DFT results

Sn4SSeTe2 [R-3m], at 1.5 GPa by r²SCAN → volume per atom 28.1 Å3/atom
Sn<sub>4</sub>AgCo [P4/mmm] by HSE06 → volume per atom 22.3 Å3/atom
Hf2VSe4Te2 [P3m1] by rVV10 → volume per atom 26.1 Å3/atom
CdPb<sub>2</sub>S<sub>3</sub> [Immm] by PET-MAD-S 1.6 (machine-learned potential) → volume per atom 24.5 Å3/atom